Relaxed structures from a DFT study of interstitial H in amorphous In-Sb oxide (In:Sb = 5:1)

They can include metastable forms and reference structures, such as a clean host or a free molecule. Learned potentials proposed many of the starting structures, and made any amorphous part.

A periodic cell (HIn50O100Sb10, charge -1), relaxed in r2SCAN:
161
Lattice="12.8477 0 0 0 12.8477 0 0 0 12.8477" pbc="T T T"
O 2.255 5.066 0.081
O 5.508 5.552 0.086
In 1.918 12.738 0.082
In 10.136 10.26 0.236
O 5.684 2.724 0.254
O 7.223 0.304 0.46
O 11.99 4.72 0.668
O 3.806 8.06 0.719
In 6.742 10.961 0.705
O 4.755 11.86 0.77
In 10.091 4.029 0.869
Sb 0.885 3.908 0.958
In 4.188 4.26 1.064
In 8.588 7.445 1.055
O 0.185 11.941 1.055
O 9.942 12.26 1.197
O 2.253 10.205 1.297
In 11.717 0.651 1.394
O 2.653 3.005 1.476
O 8.656 9.485 1.562
O 6.483 7.407 1.72
O 0.283 2.158 1.785
In 7.047 1.923 1.884
O 0.795 8.181 1.944
Sb 0.351 10.146 1.861
O 2.619 0.005 2.047
O 11.308 9.945 2.037
Sb 3.744 11.278 2.387
O 6.061 3.898 2.498
O 10.049 7.092 2.542
In 2.867 7.715 2.53
O 3.912 5.824 2.644
O 8.916 1.522 2.71
O 1.041 4.944 2.652
O 9.355 4.16 2.798
O 6.374 10.861 2.813
In 2.103 1.76 2.98
O 5.535 1.206 3.201
In 6.005 5.87 3.203
In 12.773 6.735 3.173
In 9.486 12.397 3.238
H 7.119 11.288 3.337
In 9.917 9.012 3.413
O 11.488 0.166 3.474
O 0.731 10.759 3.691
In 9.669 5.721 4.114
O 3.861 8.758 4.092
In 5.814 9.365 4.244
O 1.783 7.044 4.253
O 7.904 8.932 4.278
In 9.291 2.665 4.424
O 11.55 2.755 4.394
O 3.14 2.98 4.435
In 5.357 2.951 4.382
O 11.873 8.457 4.405
O 3.712 12.094 4.386
O 7.776 12.285 4.386
In 2.766 5.157 4.476
O 7.615 6.232 4.46
O 1.096 1.049 4.628
O 10.075 10.787 4.614
O 11.762 5.765 4.668
In 5.706 12.673 4.784
O 5.047 4.947 4.926
O 7.312 2.604 5.117
Sb 11.976 1.018 5.162
In 12.085 10.337 5.291
In 1.883 11.882 5.29
O 9.744 7.301 5.652
O 9.696 4.282 5.825
Sb 7.891 7.73 5.829
O 6.101 10.828 5.793
O 10.13 0.985 5.865
In 11.945 4.099 5.949
O 5.931 7.943 5.883
In 2.69 8.269 5.879
O 1.258 4.425 6.049
In 8.464 11.33 6.103
O 12.601 12.237 6.139
O 5.111 1.254 6.222
In 1.999 2.475 6.217
In 11.764 7.308 6.25
O 1.469 10.046 6.236
O 3.285 6.241 6.391
In 5.448 5.944 6.719
O 12.698 2.028 6.773
O 2.366 0.41 6.934
O 8.192 9.332 6.971
In 7.004 2.119 7.098
O 0.876 7.607 7.093
O 11.498 9.239 7.214
O 7.578 6.508 7.293
O 7.72 0.18 7.426
O 6.446 4.109 7.534
O 11.796 5.514 7.495
In 8.621 4.761 7.578
O 3.962 8.846 7.597
O 9.976 11.524 7.593
In 1.694 5.758 7.739
In 5.888 9.957 7.673
O 3.401 2.777 7.788
Sb 4.077 0.924 7.91
In 9.762 0.691 8.105
In 0.473 0.398 8.226
O 8.871 2.683 8.183
In 0.587 9.437 8.15
O 4.766 11.909 8.235
In 9.756 9.7 8.447
O 4.901 6.069 8.719
O 5.667 1.689 8.887
O 0.772 11.334 8.99
O 7.412 10.763 9.066
In 5.276 4.004 9.302
O 2.442 7.079 9.3
Sb 4.214 7.843 9.319
O 5.992 8.584 9.295
O 11.45 0.649 9.388
In 6.833 12.707 9.413
O 3.006 0.604 9.506
O 0.699 2.131 9.466
O 0.994 4.91 9.522
In 11.762 4.95 9.48
O 9.475 5.162 9.493
O 9.097 8.526 9.936
O 12.35 9.155 10.034
In 3.662 11.534 10.149
O 3.455 9.445 10.246
O 8.556 0.868 10.264
In 8.871 3.028 10.322
O 11.013 3.26 10.427
O 7.011 4 10.465
In 2.431 2.394 10.609
O 3.665 4.034 10.589
In 7.315 9.454 10.73
O 11.478 6.489 10.832
Sb 12.208 1.817 10.91
In 9.287 6.71 10.921
In 12.71 11.207 10.924
O 5.494 12.249 10.943
In 2.353 5.746 10.976
O 4.337 7.121 11.2
O 0.438 0.315 11.463
O 10.727 11.429 11.464
Sb 12.259 8.058 11.625
O 2.137 11.156 11.581
O 1.243 7.49 11.81
O 7.401 7.502 11.904
O 0.706 2.973 11.959
In 9.156 0.082 12.125
O 3.241 1.245 12.148
O 8.193 10.89 12.055
In 2.58 9.163 12.193
O 10.96 1.472 12.424
O 5.78 9.429 12.37
In 5.221 0.766 12.483
In 7.071 4.288 12.489
O 10.484 8.196 12.459
O 8.678 2.929 12.599
O 12.832 9.68 12.616
O 8.902 5.61 12.814
Sb 5.535 7.521 12.758

A periodic cell (HIn50O100Sb10, charge -1), relaxed in HSE06:
161
Lattice="12.8477 0 0 0 12.8477 0 0 0 12.8477" pbc="T T T"
O 2.249 5.036 0.044
O 5.508 5.542 0.095
In 1.915 12.705 0.071
O 5.686 2.718 0.279
In 10.142 10.255 0.251
O 7.223 0.31 0.469
O 11.981 4.678 0.584
O 3.799 8.052 0.711
In 6.73 10.974 0.708
O 4.769 11.881 0.787
Sb 0.87 3.909 0.933
In 10.078 4.093 0.878
In 4.181 4.272 1.086
In 8.556 7.451 1.064
O 0.184 11.944 1.057
O 9.941 12.271 1.216
O 2.247 10.246 1.252
In 11.722 0.65 1.378
O 2.639 3.034 1.486
O 8.675 9.475 1.561
O 6.469 7.383 1.713
O 0.276 2.171 1.773
Sb 0.367 10.149 1.844
In 7.019 1.902 1.904
O 2.624 0.015 2.036
O 0.846 8.209 1.987
O 11.334 9.924 2.021
Sb 3.739 11.285 2.38
O 6.047 3.889 2.522
O 10.002 7.101 2.547
In 2.906 7.714 2.546
O 1 4.972 2.589
O 3.926 5.822 2.667
O 8.865 1.534 2.757
O 9.399 4.167 2.817
O 6.376 10.837 2.814
In 2.089 1.769 2.961
O 5.541 1.205 3.24
In 6.014 5.853 3.217
In 12.827 6.751 3.203
In 9.476 12.427 3.25
H 7.11 11.271 3.335
In 9.912 9.018 3.393
O 11.467 0.212 3.468
O 0.727 10.768 3.667
In 9.684 5.734 4.119
O 3.871 8.756 4.109
O 1.825 7.02 4.265
O 7.904 8.934 4.289
In 5.816 9.371 4.268
In 9.289 2.685 4.442
O 11.554 2.765 4.425
In 5.364 2.947 4.403
O 3.139 2.99 4.428
O 7.629 6.239 4.439
O 11.87 8.456 4.405
O 3.709 12.081 4.387
O 7.765 12.26 4.392
In 2.814 5.16 4.527
O 1.099 1.058 4.613
O 10.074 10.79 4.585
O 11.774 5.786 4.669
In 5.694 12.656 4.797
O 5.056 4.942 4.951
Sb 11.985 1.026 5.157
O 7.314 2.629 5.152
In 12.079 10.346 5.24
In 1.882 11.883 5.284
O 9.74 7.3 5.657
O 9.704 4.293 5.834
Sb 7.89 7.72 5.816
O 6.096 10.818 5.815
O 10.154 0.996 5.873
In 11.959 4.12 5.943
O 5.941 7.909 5.856
In 2.705 8.271 5.897
O 1.269 4.422 6.061
In 8.452 11.312 6.098
O 12.598 12.228 6.09
O 5.117 1.224 6.232
In 2.001 2.465 6.2
In 11.757 7.316 6.25
O 1.482 10.044 6.222
O 3.29 6.246 6.418
In 5.461 5.945 6.737
O 12.722 2.008 6.764
O 2.362 0.395 6.931
O 8.182 9.317 6.964
In 6.993 2.114 7.115
O 0.87 7.625 7.102
O 11.481 9.242 7.194
O 7.588 6.485 7.261
O 7.726 0.188 7.439
O 11.796 5.518 7.49
O 6.446 4.103 7.558
In 8.62 4.746 7.586
O 3.985 8.827 7.613
O 9.934 11.511 7.595
O 3.398 2.744 7.746
In 1.677 5.777 7.74
In 5.87 9.978 7.703
Sb 4.068 0.912 7.906
In 9.765 0.689 8.083
In 0.55 9.474 8.11
In 0.477 0.416 8.224
O 8.864 2.677 8.199
O 4.737 11.899 8.236
In 9.737 9.677 8.418
O 4.941 6.079 8.732
O 5.654 1.672 8.874
O 0.714 11.35 8.966
O 7.371 10.774 9.084
In 5.288 4.014 9.317
O 2.484 7.048 9.307
Sb 4.234 7.835 9.336
O 5.996 8.591 9.306
O 11.443 0.668 9.367
In 6.842 12.725 9.424
O 3.013 0.596 9.503
O 0.707 2.115 9.481
O 0.964 4.938 9.508
In 11.742 4.961 9.478
O 9.461 5.168 9.501
O 9.091 8.54 9.934
O 12.372 9.17 10.023
In 3.68 11.533 10.156
O 8.547 0.868 10.295
In 8.883 3.019 10.336
O 3.485 9.435 10.265
O 11.024 3.253 10.407
O 3.637 4.013 10.532
O 7.006 3.959 10.481
In 2.432 2.362 10.626
In 7.313 9.456 10.74
O 11.468 6.525 10.793
Sb 12.206 1.809 10.903
In 9.291 6.728 10.923
In 12.701 11.209 10.913
O 5.489 12.282 10.938
In 2.334 5.725 10.958
O 4.368 7.112 11.204
O 0.428 0.303 11.457
O 2.139 11.15 11.549
O 10.733 11.413 11.491
Sb 12.263 8.075 11.596
O 1.228 7.485 11.794
O 7.39 7.508 11.906
O 0.708 2.94 11.957
In 9.165 0.057 12.127
O 8.186 10.886 12.074
O 3.236 1.222 12.158
In 2.562 9.156 12.185
O 10.962 1.437 12.397
O 10.514 8.211 12.44
O 5.795 9.421 12.398
In 5.218 0.771 12.492
In 7.062 4.278 12.489
O 8.701 2.982 12.594
O 0.013 9.67 12.605
O 8.89 5.645 12.814
Sb 5.533 7.518 12.76

A periodic cell (HIn50O100Sb10, charge -1), relaxed in r2SCAN:
161
Lattice="12.8477 0 0 0 12.8477 0 0 0 12.8477" pbc="T T T"
O 5.509 5.561 0.045
O 2.262 5.053 0.104
In 1.889 12.796 0.083
O 5.714 2.748 0.23
In 10.069 10.288 0.208
O 7.219 0.324 0.538
O 3.811 8.028 0.724
O 4.742 11.826 0.713
Sb 0.981 3.787 0.939
In 10.13 4.081 0.879
In 6.77 10.952 0.861
O 12.094 4.773 0.977
O 0.182 11.886 1.022
In 4.224 4.294 1.1
In 8.582 7.498 1.081
O 9.914 12.302 1.212
In 11.718 0.608 1.38
O 2.768 2.893 1.369
O 2.192 9.949 1.383
O 8.56 9.574 1.569
O 0.398 2.022 1.701
O 6.491 7.416 1.733
Sb 0.273 10.031 1.749
In 7.049 2.003 1.874
O 0.601 8.059 1.953
O 11.238 10.007 2.016
O 2.652 12.821 2.002
Sb 3.805 11.239 2.364
O 6.091 3.964 2.488
In 2.82 7.796 2.522
O 3.928 5.871 2.636
O 10.033 7.199 2.566
O 8.956 1.65 2.659
O 1.227 4.649 2.732
O 9.425 4.245 2.809
In 12.842 6.333 2.905
O 5.958 11.001 2.884
In 2.258 1.728 2.975
O 5.476 1.313 3.127
In 6.005 5.924 3.232
In 9.34 12.509 3.227
O 11.494 0.133 3.492
In 9.943 9.114 3.459
H 12.814 11.677 3.481
O 0.633 10.956 3.567
In 9.688 5.807 4.119
O 3.83 8.833 4.079
O 1.745 7.008 4.168
In 5.835 9.403 4.234
O 11.614 2.821 4.327
O 7.908 8.919 4.256
O 3.688 12.04 4.298
In 9.319 2.74 4.416
O 3.201 2.968 4.436
In 5.403 2.987 4.396
In 2.808 5.174 4.465
O 7.635 6.219 4.48
O 1.133 1.021 4.573
O 11.803 5.905 4.602
O 9.8 10.941 4.584
In 5.711 12.639 4.572
O 7.773 12.73 4.554
O 11.715 8.922 4.688
O 5.04 4.974 4.931
Sb 12.04 1.102 5.121
O 7.358 2.793 5.147
In 1.877 11.828 5.312
O 9.737 7.284 5.732
O 9.78 4.337 5.824
Sb 7.877 7.733 5.822
O 5.914 7.917 5.796
O 6.119 10.867 5.808
O 10.214 1.103 5.859
In 12 4.19 5.886
In 2.706 8.284 5.856
In 11.443 10.6 5.886
O 1.301 4.443 6.006
In 8.256 11.411 6.077
O 12.619 12.299 6.148
O 5.173 1.186 6.174
In 2.045 2.491 6.192
In 11.802 7.444 6.192
O 1.645 10.076 6.341
O 3.271 6.267 6.393
O 12.772 2.077 6.734
In 5.423 5.967 6.733
O 2.41 0.405 6.873
O 0.898 7.666 7.049
O 8.123 9.351 6.962
In 7.01 2.108 7.064
O 7.538 6.529 7.3
O 11.942 5.594 7.449
O 10.019 11.498 7.39
O 7.794 0.208 7.503
O 6.43 4.109 7.528
In 8.598 4.778 7.53
O 11.432 9.188 7.511
O 4.034 8.809 7.582
In 1.635 5.795 7.718
In 5.88 9.983 7.693
O 3.437 2.748 7.767
Sb 4.124 0.891 7.859
In 9.827 0.741 8.007
In 0.555 0.424 8.224
O 8.876 2.712 8.155
In 0.66 9.43 8.192
O 4.824 11.893 8.271
In 9.574 9.781 8.514
O 4.937 6.106 8.75
O 5.683 1.681 8.866
O 0.722 11.352 8.99
O 7.55 10.788 9.099
O 11.457 0.673 9.326
In 5.298 4.018 9.304
O 2.438 7.093 9.292
Sb 4.212 7.867 9.323
O 2.974 0.572 9.421
In 11.745 4.992 9.426
O 9.497 5.207 9.438
O 5.969 8.689 9.364
O 0.703 2.158 9.453
O 0.978 4.934 9.522
In 6.877 12.732 9.451
O 9.065 8.558 10.021
O 12.463 9.13 10.092
O 3.395 9.482 10.199
In 3.668 11.577 10.214
O 8.56 0.92 10.306
In 8.887 3.055 10.293
O 11.024 3.29 10.406
In 2.463 2.385 10.541
O 7.044 4.048 10.458
O 3.66 4.047 10.558
In 7.291 9.502 10.81
Sb 12.198 1.824 10.879
O 11.463 6.437 10.898
In 9.267 6.715 10.925
In 12.705 11.198 10.933
O 5.521 12.271 10.947
In 2.34 5.747 10.977
O 4.304 7.182 11.212
O 0.438 0.325 11.423
O 10.716 11.454 11.456
Sb 12.251 8.023 11.645
O 2.134 11.146 11.65
O 0.691 3.004 11.933
O 1.238 7.462 11.863
O 7.393 7.507 11.929
O 3.264 1.183 12.034
O 8.154 10.962 12.095
In 9.123 0.146 12.165
In 2.617 9.129 12.171
O 10.984 1.493 12.421
O 5.788 9.443 12.437
In 5.235 0.764 12.522
In 7.1 4.319 12.489
O 10.468 8.211 12.475
O 8.727 2.976 12.597
O 12.781 9.659 12.618
O 8.932 5.647 12.835
Sb 5.539 7.528 12.776

A periodic cell (HIn50O100Sb10, charge -1), relaxed in HSE06:
161
Lattice="12.8477 0 0 0 12.8477 0 0 0 12.8477" pbc="T T T"
O 2.25 5.025 0.064
O 5.514 5.554 0.068
In 1.903 12.733 0.062
O 5.714 2.737 0.249
In 10.08 10.283 0.223
O 7.231 0.332 0.542
O 3.798 8.004 0.711
O 4.781 11.853 0.75
O 12.076 4.718 0.848
Sb 0.955 3.794 0.92
In 10.116 4.128 0.88
In 6.771 10.958 0.884
O 0.177 11.893 1.012
In 4.214 4.304 1.116
In 8.557 7.506 1.089
O 9.921 12.316 1.231
O 2.164 9.979 1.261
In 11.729 0.615 1.359
O 2.744 2.933 1.391
O 8.576 9.57 1.571
O 0.38 2.049 1.712
O 6.48 7.399 1.731
Sb 0.291 10.039 1.713
In 7.024 1.987 1.886
O 0.661 8.1 2.013
O 11.267 9.983 2.003
O 2.663 12.823 1.979
Sb 3.81 11.232 2.37
O 6.077 3.96 2.504
In 2.877 7.815 2.543
O 9.99 7.219 2.575
O 8.912 1.671 2.695
O 1.182 4.704 2.679
O 3.934 5.869 2.656
O 9.472 4.254 2.825
In 2.243 1.719 2.95
O 5.989 11.004 2.91
In 0.072 6.412 3.001
O 5.485 1.322 3.157
In 6.008 5.912 3.239
In 9.345 12.547 3.241
In 9.936 9.13 3.444
O 11.49 0.169 3.48
O 0.663 10.939 3.524
H 0.003 11.658 3.457
In 9.694 5.824 4.117
O 3.861 8.791 4.125
O 1.802 7.003 4.192
O 7.908 8.923 4.272
In 5.841 9.421 4.257
O 3.69 12.069 4.301
In 9.315 2.764 4.428
O 11.622 2.827 4.363
O 3.19 2.977 4.416
In 5.407 2.988 4.407
In 2.837 5.17 4.493
O 7.64 6.231 4.457
O 1.14 1.023 4.562
O 11.804 5.935 4.615
O 9.784 10.954 4.563
In 5.709 12.635 4.575
O 7.768 12.72 4.564
O 11.679 8.929 4.712
O 5.046 4.97 4.95
Sb 12.053 1.099 5.112
O 7.356 2.794 5.173
In 1.892 11.821 5.309
O 9.724 7.273 5.743
O 9.779 4.344 5.827
Sb 7.872 7.725 5.812
O 5.925 7.898 5.787
O 6.118 10.865 5.835
O 10.237 1.104 5.857
In 12.004 4.21 5.878
In 2.737 8.279 5.894
In 11.394 10.613 5.879
O 1.3 4.437 6.015
In 8.239 11.41 6.074
O 12.614 12.274 6.09
O 5.179 1.16 6.185
In 2.047 2.478 6.169
In 11.772 7.457 6.219
O 1.689 10.072 6.346
O 3.271 6.259 6.419
O 12.797 2.041 6.727
In 5.433 5.966 6.744
O 2.404 0.385 6.878
O 8.11 9.34 6.957
In 6.997 2.101 7.078
O 0.882 7.678 7.067
O 7.545 6.504 7.268
O 11.917 5.591 7.444
O 9.988 11.49 7.381
O 7.805 0.216 7.517
O 6.431 4.1 7.547
In 8.596 4.763 7.538
O 11.404 9.204 7.507
O 4.064 8.783 7.608
O 3.437 2.715 7.717
In 1.622 5.807 7.72
In 5.878 9.989 7.718
Sb 4.117 0.878 7.852
In 9.834 0.751 7.979
In 0.621 9.469 8.149
In 0.554 0.443 8.214
O 8.873 2.707 8.169
O 4.802 11.88 8.269
In 9.531 9.777 8.501
O 4.985 6.111 8.757
O 5.673 1.661 8.85
O 0.657 11.373 8.954
O 7.534 10.795 9.112
O 11.448 0.696 9.307
In 5.308 4.027 9.316
O 2.49 7.049 9.304
Sb 4.244 7.849 9.347
O 2.994 0.566 9.422
In 11.717 4.998 9.422
O 5.981 8.697 9.38
O 0.716 2.138 9.467
O 0.94 4.963 9.504
O 9.474 5.206 9.451
In 6.885 12.745 9.458
O 9.051 8.568 10.022
O 12.483 9.15 10.073
O 3.438 9.459 10.224
In 3.688 11.564 10.201
O 8.535 0.924 10.348
In 8.893 3.043 10.308
O 11.035 3.28 10.388
O 3.629 4.023 10.498
O 7.035 4.008 10.474
In 2.466 2.345 10.571
O 11.442 6.484 10.84
In 7.288 9.505 10.832
Sb 12.202 1.818 10.873
In 9.258 6.73 10.928
In 12.685 11.207 10.911
O 5.516 12.29 10.936
In 2.31 5.718 10.958
O 4.351 7.163 11.217
O 0.428 0.312 11.419
O 10.71 11.44 11.473
Sb 12.239 8.043 11.606
O 2.128 11.136 11.583
O 1.206 7.462 11.841
O 0.702 2.961 11.931
O 7.382 7.51 11.936
O 3.266 1.161 12.058
O 8.15 10.953 12.121
In 9.129 0.118 12.171
In 2.594 9.114 12.153
O 10.985 1.46 12.391
In 5.242 0.756 12.526
In 7.088 4.308 12.489
O 10.481 8.22 12.452
O 5.806 9.433 12.475
O 8.743 3.025 12.591
O 12.759 9.656 12.599
O 8.918 5.678 12.839
Sb 5.537 7.523 12.784
